We ran PBE on Sc3In2N5 (C2/m, no. 12) and found that its length of lattice vector a is 10.28 angstrom, its cell parameter along the b axis is 4.591 angstrom and its lattice parameter c is 7.244 angstrom.
When TiTe2 (C2/m) is calculated with PBE+D3(BJ), the length of lattice vector a is 6.399 angstrom, the cell parameter along the b axis is 3.699 angstrom, the lattice parameter c is 6.369 angstrom, the mass density is 6.677 g/cm³, the avg. NN distance rNN is 2.747 angstrom and the avg. distance from Ti to its 6 NNs is 2.748 angstrom. Experiment gives TiTe2 (hexagonal, P-3m1) a density of 6.34 g/cm³.
We ran PBEsol on a Sc atom occupying a Ta lattice site (Sc_{Ta}) in TaRu (R-3m, no. 166) (1/16 substitution) and found that its length of lattice vector a is 2.969 angstrom, its lattice parameter c is 12.49 angstrom, its average bond length at the dopant site (12 nearest neighbors) is 2.868 angstrom and its change in average atomic volume is 1.046 %.
We ran PBEsol on a Hf atom occupying a La lattice site (Hf_{La}) in La3Al (Pm-3m, no. 221) (1/24 substitution) and found that its length of lattice vector a is 4.856 angstrom, its average bond length at the dopant site (12 nearest neighbors) is 3.329 angstrom and its change in average atomic volume is -1.578 %.